Calculated properties

(111)-oriented BaF2 surface, reaction Ba* + 2 F* + 2 CO(g) → Ba vacancy + BaF2(CO)2(g) at a top Ba atom (originally bonded to 7 F), surface area of 1.48 nm² per cell | rev-vdW-DF2//r2SCAN+rVV10 (remark: not checked against measurements) | ΔE_overall per atom removed 5.05 eV
In-Ga-Zn oxide (amorphous, 5:1:6 metal atomic ratio), In atom (bonded to 6 O; 3.99 Å from the defect) at an O vacancy holding one H (charge -1; as H on metal; the missing O was bonded to 2 In and 2 Zn; nearest metals Zn at 1.8 Å, In at 1.9 Å, In at 1.9 Å, Zn at 2.5 Å and Zn at 3.1 Å) | r2SCAN meta-GGA (remark: not checked against measurements; a learned potential made the glass; the structure isn't a minimum in HSE06; metals trap two of the electrons, and in HSE06 such forms are almost never as stable as charge +1; without the cell's charged background, about 0.2 eV higher per unit of positive charge; with the core hole its sign may differ) | ΔEB(In 1s, initial state) with respect to the pristine-film In average 0.02 eV | In 1s binding energy shift in the initial-state approximation, relative to the same atom without the defect 0.05 eV
amorphous InGaZnO4 (a-InGaZnO4), In atom (neighbours O at 2.09, 2.10, 2.12, 2.13 and 2.22 Å; nearest metal Zn at 2.91 Å; 5.07 Å from the defect) at an O vacancy holding one H (charge 0; as H on metal; the missing O was bonded to 1 Ga and 2 Zn; nearest metals Ga at 1.9 Å, Zn at 1.9 Å, Zn at 2.2 Å, Zn at 3.4 Å and Ga at 3.8 Å) | LAK on r2SCAN geometries (remark: a learned potential made the glass; it may ionize in a larger cell; this form is never the stable one in HSE06) | s contribution to the local spin moment in the PAW sphere 0.006 electrons | p-orbital spin population in the atom's PAW sphere 0.002 electrons | spin-up minus spin-down d occupation in the atom's PAW sphere 0.000 electrons
single Ti atom adsorbed at the B step edge (triangular microfacet) of Pd(111) | DFT (PBEsol) (remark: the same calculation in r2SCAN+rVV10 missed its lab check on metal adatoms; the adatom is metastable, as it's lower once it enters or rearranges the surface; the program warned about an electronic state) | adatom binding energy at the foot of the step, relative to the free atom (negative if bound) -7.810 eV